At the r²SCAN+SOC level, Fr2MnI2Cl4 in I4/mmm shows a maximum local spin moment of 3.379 Bohr magnetons and a maximum absolute local orbital moment of 0.015 Bohr magnetons.
According to HSE06, vanadium(II) selenide (VSe) in P63/mmc (-1.6% biaxial strain parallel to (0001)) (remark: not the ground state) has a maximum local spin moment of 2.726 Bohr magnetons, a strain energy Es of 4.834 meV atom⁻¹ and a mean in-plane stress (negative in compression) of -2.523 GPa.
According to HSE06, BaCaTe2 in R3m (on the lattice of BaSrTe2) has a theoretical direct gap Eg,dir of 2.828 eV.
At the PBEsol+SOC level, chalcopyrite silver indium ditelluride (remark: doubtful: it includes the strain energy of another functional's geometry) shows an E_form of -0.21 eV per atom. As measured, AgInTe2 (I-42d) has a formation enthalpy of -123 kJ/mol.
According to r²SCAN+SOC, NbZn in P4/mmm has a volume of 15.9 Å³ per atom.
According to LDA, RbCrS2 in R3m (+1% biaxial strain in the (10-10) plane) has a maximum local spin moment of 2.848 Bohr magnetons, a strain energy Es of 1.663 meV atom⁻¹ and a mean in-plane stress (negative in compression) of 1.295 GPa.
According to HISS, HfNbFe in Imma (lattice parameters set to TaNbFe values) has a theoretical band gap Eg of 0.00 eV.
According to optB86b-vdW, RbInBr3 in Imm2 (remark: doubtful) has a hole effective mass (harmonic mean over directions) of 1.535 m_0.
According to r2SCAN, Hf4ZnN2S in P-6m2 has a unit-cell parameter a of 3.271 Å, a lattice constant c of 12.84 Å, a volumetric mass density of 11.71 g cm⁻³ and an average distance from each atom to its closest neighbor of 2.367 Å.
According to r²SCAN+D3(BJ)-ATM, BaYAgS2Se in Cmcm (remark: doubtful: it includes the strain energy of another functional's geometry) has an E_form of -1.91 eV per atom.
At the PET-OMat-S (machine-learned potential) level, ordered NaAuSe1.5S0.5 in Amm2 shows a volume of 24.7 Å³ per atom.
According to GFN1-xTB (tight binding), Si7C in Pm (lattice parameters set to Ge7C values) has a wavenumber of the lowest-lying optical phonon at the Brillouin zone centre (negative if imaginary) of -139.3 cm^-1.
According to PBEsol, CaC4S4 in I41/amd has a total (electronic + ionic) dielectric constant of 9.3.
At the PET-OMat-S (machine-learned potential) level, BaPdAgGa in R3m shows a volume of 25.9 Å³ per atom.
At the r2SCAN level, Zr6PtBiSb in P-6 shows a DOS near EF (about ±0.4 eV) of 0.668 states/eV per atom, a highest Γ-point phonon frequency of the simulation cell of 218.0 cm^-1 and a mixing enthalpy with respect to P-62m Zr6PtSb2 and P-62m Zr6PtBi2 of -0.962 meV atom⁻¹.
According to PBEsol, SrCaHf3O8 in Cm has an E_form of -3.40 eV per atom.